Calculated properties

HSE06 on r2SCAN geometries predicts that an O atom (bonded to 2 In and 1 Ga; to 1 In and 2 Ga without the defect; 3.43 Å from the defect) at interstitial H (charge +1; as a hydroxyl; nearest metals In at 2.7 Å, Ga at 2.7 Å, In at 2.8 Å, In at 2.8 Å and Ga at 3.2 Å) in non-crystalline In–Ga–Zn oxide with [In]:[Ga]:[Zn] = 4:2:3 (remark: such values missed their lab check; a learned potential made the glass; the sign means little, as η is near 1) has a quadrupole coupling C_Q of ¹⁷O of -2.45 MHz. r2SCAN-D4//ωB97X-D3(BJ) gives the gas-phase dissociative ionization e⁻ + Ir(MeCp)(cod) → Ir(MeCp)⁺ + cod + 2 e⁻ (cod: 1,5-cyclooctadiene) (remark: not checked against measurements) a thermochemical threshold energy at 0 K of 11.66 eV. PBEsol on rescaled r2SCAN geometries gives an unsupported (111) film with a thickness of 0.67 nm, made of Ir [#225] (3 atomic layers thick, top surface covered by an ordered fluorine overlayer at 7.8 atoms nm⁻²) a density of states at the Fermi level (per atom of the conductor) of 1.05 states/(eV atom). r2SCAN meta-GGA predicts that a F atom occupying an O lattice site (F_O) in α-quartz SiO2 (total magnetic moment 0 μB for q = +1 and 1 μB for q = 0) (remark: one charge is never the lowest (negative U); one vibration describes it poorly; such values missed their lab check) has a Huang Rhys factor (charge +1, from the geometry of charge 0) of 52, an effective phonon energy (charge +1, along the +1/0 configuration coordinate) of 56 meV, an effective phonon energy (charge 0, along the +1/0 configuration coordinate) of 42 meV and an emission width at 0 K (hole capture at charge 0) of 0.64 eV. transition-state theory on rev-vdW-DF2//r2SCAN+rVV10 gives the reaction N-H* + Ti(NMe2)4 → N-Ti(NMe2)3* + HNMe2 (Ti(NMe2)4 = tetrakis(dimethylamido)titanium) at a full inhibitor layer of acetylacetone (enol) (bound by Hacac + NH2* → C5H7O2* + NH3; 3.4 per nm²), less one molecule per cell, on amorphous Si3N4 with 4.3 NH2 and 4.3 NH per 100 Å² of surface (1.16 nm² slab cell, gas phase at 10 Pa) (remark: not checked against measurements; a higher saddle may lie on the way; from a constrained structure, not a true saddle; its edge-sharing tetrahedra may be unusually reactive; one patch of a glass that a learned potential made; the slab has a lower form; with estimated vibrations) a log10 of the net rate per site in s⁻¹, ignoring competing reactions (150 °C) of -31.1, a log10 of the net rate per site in s⁻¹, ignoring competing reactions (250 °C) of -25.9 and a log10 of the net rate per site in s⁻¹, ignoring competing reactions (350 °C) of -22.4. LAK on r2SCAN geometries predicts that an In atom (bonded to 5 O; 3.95 Å from the defect) at an O vacancy holding one H (charge +1; as H on metal; the missing O was bonded to 3 In; nearest metals In at 2.1 Å, In at 2.3 Å, In at 3.1 Å, In at 3.7 Å and In at 3.9 Å) in non-crystalline In2O3 (remark: such values missed their lab check, which had only other elements; a learned potential made the glass; includes a lasting rearrangement of the glass) has a quadrupole coupling C_Q of ¹¹⁵In of 143 MHz. RPBE//rev-vdW-DF2 predicts that loss of one I atom from adsorbed SiBrI2 to the surface, forming SiBrI* and I*, on Si-terminated NbSi2(10-12) (remark: not checked against measurements) has a reaction energy (each species adsorbed separately) of -0.47 eV. rev-vdW-DF2//r2SCAN+rVV10 predicts that the etch step F2(g) → F (on a further Si) + F (on its neighbour Ge and a further Si), with the surface's Ge-Si parted (the first reaction of F2 near the Si-Ge dimer bond of (*Ge)2(*GeF)SiF; Ge in place of three of the site's Si neighbours) on F-terminated Si(100)-(2×1), one F per dimer atom (cell area 1.18 nm²) (remark: r2SCAN+rVV10 missed its lab check on barriers; another bond may react more easily) has an activation barrier (from the adsorbed state) of 0.03 eV, a transition-state energy (relative to the separated reactants) of -0.07 eV, a reverse barrier of 5.55 eV and an overall barrier (largest rise from any state to a later one) of 0.03 eV. r2SCAN ΔSCF gives an O atom (neighbours Ga at 1.84 Å (which has 4 O), Ga at 1.87 Å (4 O), Ga at 2.04 Å (5 O); H at 2.11 Å; 2.11 Å from the defect) at interstitial H (charge -1; as H on metal; nearest metals In at 1.7 Å, Ga at 1.9 Å, Zn at 2.9 Å, Ga at 3.0 Å and Ga at 3.2 Å) in non-crystalline In–Ga–Zn oxide with [In]:[Ga]:[Zn] = 3:1:2 (remark: not checked against measurements; a learned potential made the glass; usually not the lowest form at this charge; without the cell's charged background, about 0.2 eV higher per unit of positive charge) a core-level O 1s binding-energy shift (relative to its element's mean in the defect-free film) of -0.06 eV. r2SCAN-D4//ωB97X-D3(BJ) gives the gas-phase dissociative ionization e⁻ + i-C3F7OCH3 → (CF3)2CFOCH2⁺ + H + 2 e⁻ (parent molecule: heptafluoroisopropyl methyl ether) a thermochemical threshold energy at 0 K of 12.11 eV. ωB97M-V//ωB97X-D3(BJ) predicts that the process C2F4(g) + e⁻ → C2F3(g) + F⁺(g) + 2e⁻ (parent molecule: tetrafluoroethylene) has a thermochemical threshold energy at 0 K of 22.93 eV. B2GP-PLYP-D3(BJ)//ωB97X-D3(BJ) predicts that the gas-phase dissociation Si(NH2)(OMe) → Si(NH2) + OCH3 (remark: not checked against measurements) has a bond dissociation energy at 0 K of 4.60 eV.